CuInSTe (I212121, orthorhombic), sheared by +2.4% between the [100] and [010] axes / PET-OMat-S (machine-learned potential) / E_strained − E_unstrained 1.491 meV atom⁻¹ / stress in shear 0.784 GPa
wurtzite BeO (P63mc), +2.4% biaxial strain in the (10-10) plane / MACE-MPA-0 (machine-learned potential) / E_strained − E_unstrained 9.948 meV atom⁻¹ / average in-plane stress (tensile positive) 9.113 GPa